Simulation summary

reaction TaCp(CO)2* → Ta(CO)2* + (Cp)* on Al-terminated Al3Ta(110) by r2SCAN+rVV10//rev-vdW-DF2 (remark: the same calculation in rev-vdW-DF2 missed its lab check; a much lower path may exist; DFT didn't follow the whole path) → activation barrier relative to the adsorbed reactant 2.18 eV
hexagonal BaZnSn (P6₃/mmc, no. 194), at the r2SCAN equilibrium geometry by r2SCAN + Boltzmann transport with a constant relaxation time (remark: this method missed its lab check on Hall coefficients for a constant mean free path; the mean Hall coefficient's sign depends on the scattering that is assumed; so anisotropic that a polycrystal's value can lie far from the mean) → weak-field ordinary Hall coefficient at 295 K with the magnetic field along the a axis 28.0 ×10⁻¹⁰ m³/C, 295 K low-field ordinary Hall coefficient (B along c, electrons negative, holes positive) 164 ×10⁻¹⁰ m³/C, ordinary R_H at 295 K (low-field limit, directional average, negative if electron-like) 73.2 ×10⁻¹⁰ m³/C
CH3N adsorbed on Ru/Si-terminated CsCl-type RuSi(110) by RPBE//rev-vdW-DF2 (remark: the same calculation in rev-vdW-DF2 missed its lab check) → formation energy relative to CH₄(g), NH₃(g) and H₂(g) 1.51 eV
gaseous CH2FCF2⁻, singlet, in loosely held pieces, anion of: 1,1,2-trifluoroethyl radical by ωB97X-D3(BJ) → ZPE correction 0.982 eV, lowest harmonic frequency 85 cm-1, maximum harmonic wavenumber ν̃_max 3205 cm-1
hydroxylated monoclinic ZrO2(-111), with 4.5 bridging OH per nm², reaction O-H* + Zr(NMe2)4 → O-Zr(NMe2)3* + HNMe2 (Zr(NMe2)4 = tetrakis(dimethylamido)zirconium) at a full inhibitor layer of bis(dimethylamino)dimethylsilane (bound by SiMe2(NMe2)2 + H* → SiC4H12N* + C2H7N; 2.3 per nm²), less one molecule per cell,, 1.33 nm² cell by ωB97M-V//r2SCAN+rVV10 (remark: not checked against measurements) → apparent activation energy relative to the separated reactants -1.86 eV, activation energy from the adsorbed state 0.51 eV, ΔE_TS, inhibited minus uninhibited surface, each at its best site 0.85 eV, energy change of reaction from isolated reactants to adsorbed products -2.59 eV, net reaction energy with reactants and products at infinite separation -2.84 eV
neutral S atom interacting with a neutral Te atom in vacuum, energetically most favorable electronic state identified by scalar-relativistic r2SCAN → highest occupied molecular orbital energy at a separation of 2.2 Å -5.85 eV
amorphous HfO2 with 6.7 OH per nm², reaction Ti(NMe2)4 → Ti(NMe2)3* + NMe2* (Ti(NMe2)4 = tetrakis(dimethylamido)titanium), 1.19 nm² cell by ωB97M-V//r2SCAN+rVV10 (remark: r2SCAN+rVV10 missed its lab check on barriers; a lower path may exist; includes a rearrangement of the surface; one patch of a glass that a learned potential made) → activation energy from the adsorbed state 1.00 eV
gaseous Sb(vinyl), name: vinylantimony by ωB97M-V//ωB97X-D3(BJ) (remark: the singlet is spin-contaminated, so the true gap is probably about twice this) → electronic energy of the singlet state with respect to the triplet state 0.25 eV
elementary step CHCHCO* + O* → CCHCO* + OH* on Ni(111) by harmonic transition-state theory on rev-vdW-DF2 (remark: this method missed its lab check on barriers) → log10 of the forward rate constant in site⁻¹ s⁻¹ at 200 °C and unit coverages 0.1, log10 of the forward rate constant in site⁻¹ s⁻¹ at 300 °C and unit coverages 2.4, log10 of the forward rate constant in site⁻¹ s⁻¹ at 400 °C and unit coverages 4.0, log10 of the reverse rate coefficient in s⁻¹ per surface site at 300 °C, for unit coverages of the reacting species 4.8
beta-Si₃N₄, substitutional Mg on the Si site, charge -1, spin 1/2, about Cs symmetry, nucleus: N with 3 Si at 1.72 to 1.74 Å, 2.76 Å from the atom with the most spin, mean of 2 alike by HSE → isotropic hyperfine parameter A_iso of ¹⁴N 0.83 MHz, axial part b of the ¹⁴N hyperfine interaction (A∥ = a_iso + 2b) 1.29 MHz, ¹⁴N quadrupole coupling constant e²qQ/h -2.33 MHz, asymmetry parameter of the electric-field-gradient (EFG) tensor 0.11, site spin magnetisation (Voronoi-cell integration) 0.018 electrons, PAW-sphere s spin population of the atom 0.001 electrons
second transition state in the aqueous cleavage of the Zr-O bond of ZrF3-OZr(OH)3 (a cluster model of ZrO2) by H2O2 (keeping its O-O bond), 3 further explicit waters, etchant at 1 mol/L, a path on which the metal first binds the new group; at this point: H transfer by B3LYP-D4/C-PCM → length of the Zr–O bond to the leaving group 2.128 Å, abs(ν_imag) 296 cm-1
AlH(CH₃)(ads) on RuAl(100) with Al termination by rev-vdW-DF2 → q_ads (Bader) 0.23 e, work function shift on adsorption at 1 adsorbate per 1.07 nm² 0.15 eV, highest-frequency harmonic mode of the adsorbate 3006 cm-1
H2S adsorbed on hydroxylated wurtzite ZnO(0001), with 5.6 bridging OH per nm², coverage 0.92 per nm², intact by RPBE-D3//r2SCAN+rVV10 (remark: not checked against measurements; the slab has an unscreened polarization field; at best metastable, as a reacted form is lower in r2SCAN+rVV10; a bond of the surface opens) → adsorption energy (negative if bound) -0.60 eV
bare Mo(110), reaction MoOCl4 → MoOCl3* + Cl* at a full inhibitor layer of 3-hexyne (bound by hexyne → C6H9* + ½ H2; 3.3 per nm²), less one molecule per cell,, 1.54 nm² cell, gas at 10 Pa by transition-state theory on optB88-vdW//r2SCAN+rVV10 (remark: not checked against measurements; an upper limit; other bonds change too; with estimated vibrations) → log10 of the net rate per site in s⁻¹ at 250 °C, ignoring competing reactions 4.2, log10 of the net rate per site in s⁻¹ at 400 °C, ignoring competing reactions 4.1, log10 of the net rate per site in s⁻¹ at 550 °C, ignoring competing reactions 4.1
Si(100)-(2×1), with one H on each dimer atom, carrying the product of MoO2Br2 → MoOBr2(H)* + O* (with what it took from the surface in brackets), reaction MoHOBr2* + H2 → MoH2Br2(OH)*, supercell area 1.18 nm², p_gas = 10 Pa by transition-state theory on HSE06-D3(BJ)//r2SCAN+rVV10 (remark: not checked against measurements; a higher saddle may lie on the way; the product can fall back, so it assumes a further step that takes 1 s; with estimated vibrations) → log10 of the net rate per site in s⁻¹ at 150 °C, ignoring competing reactions -17.0, log10 of the net rate per site in s⁻¹ at 250 °C, ignoring competing reactions -16.0, log10 of the net rate per site in s⁻¹ at 350 °C, ignoring competing reactions -15.3, log10 of the net rate per site in s⁻¹ at 450 °C, ignoring competing reactions -14.8
a-InGaZnO (In:Ga:Zn = 1:3:2), Ga atom (bonded to 4 O at 1.84 to 1.88 Å), undefected host, quenched structure no. 7 by r2SCAN with semicore states (remark: such values missed their lab check; a learned potential made the glass) → ⁷¹Ga NMR quadrupolar coupling parameter C_Q -18.2 MHz
Y3PbC (Pm-3m), r2SCAN structure by r2SCAN + Boltzmann transport with a constant mean free path (remark: this method missed its lab check) → normal Hall coefficient at 295 K (low field, negative for n-type conduction) -7.80 ×10⁻¹⁰ m³/C
silicon vacancy on the Os/Si-terminated (110) face of OsSi in the CsCl structure, bulk-truncated surface by r²SCAN (remark: this method missed its lab check on pure metals' adatoms; this ideal face wouldn't be stable in equilibrium; uses lower magnetic states in which it wasn't relaxed) → migration energy barrier in the [001] direction 0.43 eV, E_f + E_m, diffusion ∥ [001], stoichiometric, 300 °C 3.19 eV, migration barrier across [001] 1.55 eV, E_a of diffusion ⊥ [001], formation energy included, stoichiometric crystal at 300 °C 4.31 eV
cubic CoSi₂ (Fm3̄m, no. 225), freestanding (111) thin film (t = 1.23 nm), 12 atomic layers thick, terminated on each side by Si 0.77 Å above the next Co plane before relaxation, ordered top-side N adsorption at 8.2×10¹⁴ atoms/cm² by PBEsol on rescaled r2SCAN geometries (remark: this method missed its lab check on elements' work functions) → mean work function φ (upper and lower surfaces) 5.34 eV
cubic BN, substitutional Na on the B site by HSE (remark: this charge state isn't settled) → nearest-neighbour Na–N distance, charge state +1 1.90 Å, off-centre displacement of the Na atom at charge +1 0.06 Å, nearest-neighbour Na–N distance, charge state 0 1.88 Å, off-centre displacement of the Na atom at charge 0 0.11 Å, nearest-neighbour Na–N distance, charge state -1 1.85 Å, off-centre displacement of the Na atom at charge -1 0.13 Å
Cl_O in amorphous In-Ga-Zn-O (In:Ga:Zn = 5:1:3), O site, defect-free cell: d(O–Zn) = 1.99, 2.12 Å, d(O–In) = 2.08, 2.19 Å by HSE (remark: a learned potential made the glass; not checked against measurements; one site in one model; may include the glass's own relaxation; includes a lasting rearrangement of the glass) → E_c − ε(+1/-1) -1.20 eV
amorphous InGaZnO₄ with 6.9 OH groups/nm², surface In atom (bonded to 4 O, and to Cl of the adsorbate; 1.4 Å below the adsorbate-free surface's top heavy atom) beside intact adsorbed Si2Cl6, adsorbate coverage of 0.86 per nm² by HSE06 ΔSCF on r2SCAN+rVV10 geometries (remark: its lab check passed, but had no case like this; one small patch, and a learned potential made the glass; the surface is metastable, as it has a lower form; its calibration, in a metal, may not carry over; at best metastable, as a reacted form is lower; a bond of the surface opens) → In 3d5/2 core-electron binding energy (CEBE) from the adsorbate-free substrate's vacuum level on a scale anchored to one measured line 450.23 eV
O vacancy occupied by a single H atom in amorphous In-Ga-Zn-O (In:Ga:Zn = 2:1:1), H attached to In at a distance of 1.73 Å, q = -1, no O closer to H than the one at 2.47 Å by r²SCAN (remark: a learned potential made the glass; this method's wavenumbers just missed their lab check) → highest hydrogen mode frequency, harmonic 1746 cm-1, net atomic charge of H from Bader analysis -0.34 e
eighth transition state in the aqueous cleavage of the Si-N bond of Si(NH2)2F-NHSiH3 (a cluster model of silicon nitride) by H2O2 (keeping its O-O bond), 3 further explicit waters, etchant at 1 mol/L, associative path; at this point: Si-N breaks by B3LYP-D4/C-PCM → length of the Si–N bond to the leaving group 2.949 Å, abs(ν_imag) 40 cm-1
gaseous TiI4, name: titanium tetraiodide by PBE0-D3(BJ)//ωB97X-D3(BJ) → IP_vert 9.02 eV
4H-SiC (P6₃mc, no. 186), interstitial Si, 4H polytype, charge +3, spin 1/2, about C3v symmetry, nucleus: C with 4 Si at 1.82 to 1.90 Å, 4.1 Å from the atom with the most spin, mean of 3 alike by PBEsol on HSE06 geometries (remark: this charge is never the stable one) → A_iso(¹³C) 26.6 MHz, axial component b of the carbon-13 hyperfine tensor (A∥ = a + 2b) 2.34 MHz, site spin magnetisation (Voronoi-cell integration) 0.024 electrons
CH₃CNHC* dissociation to CH₃CNC* + H* at the (101̄5) surface of ruthenium by rev-vdW-DF2 (remark: this method missed its lab check) → activation barrier relative to the adsorbed reactant 1.24 eV
anatase TiO₂ (I4₁/amd, no. 141), substitutional Y on the Ti site, charge +1, spin 1, about D2d symmetry, nucleus: O with 3 Ti at 1.92 to 1.99 Å, 2.68 Å from the atom with the most spin, mean of 8 alike by PBEsol on HSE06 geometries (remark: a lower, rearranged state exists; the sign means little, as η is near 1) → e²qQ/h for ¹⁷O 1.11 MHz
CHC(C)NH₂* dissociation to CC(C)NH₂* + H* at the (0001) surface of cobalt by r2SCAN+rVV10//rev-vdW-DF2 (remark: the same calculation in rev-vdW-DF2 missed its lab check) → activation barrier relative to the adsorbed reactant 0.88 eV
amorphous In-Ga-Zn oxide (In:Ga:Zn = 5:1:6), O atom (neighbours Zn at 1.98 Å (which has 5 O), In at 2.19 Å (4 O), In at 2.23 Å (6 O), In at 2.29 Å (5 O); 3.08 Å from the defect) at an O vacancy (charge +1; the missing O was bonded to 2 In and 2 Zn; nearest metals Zn at 2.0 Å, In at 2.0 Å, In at 2.1 Å, Zn at 2.2 Å and Zn at 3.1 Å) by HSE06 on r2SCAN geometries (remark: a learned potential made the glass; it may ionize in a larger cell; this form is never the stable one in HSE06) → integrated s spin density within the atom's PAW sphere 0.008 electrons, on-site p spin magnetisation within the PAW radius 0.067 electrons
Rh (Fm-3m), free-standing 1.75 nm thick (110) film, 13 atomic layers, 300 K, current along [001] by PBEsol + non-self-consistent spin-orbit coupling on rescaled r2SCAN geometries (remark: not checked against measurements; functionals differ widely on its moments) → Sharvin conductance per unit width with E_F shifted by -0.2 eV 27.9 G₀/nm, Sharvin conductance per unit width with E_F shifted by -0.1 eV 29.2 G₀/nm, Sharvin conductance per unit width with E_F shifted by +0.1 eV 29.8 G₀/nm, Sharvin conductance per unit width with E_F shifted by +0.2 eV 34.2 G₀/nm
short-circuited Cr(111)/Hf₀.₅Zr₀.₅O₂(111)/Cr(111) capacitor with the film in the ferroelectric Pca2_1 phase, MFM stack with abrupt interfaces, single-domain ordered-alloy FE of 6 cation layers, BCC chromium strained to the FE lattice, P counted from nonpolar cubic fluorite by r2SCAN+rVV10 (remark: not checked against measurements) → algebraically smaller principal strain of the electrode made commensurate with the film (compression negative) 3.3 %, higher principal misfit strain in the electrode fitted to the film (+ tensile, − compressive) 6.0 %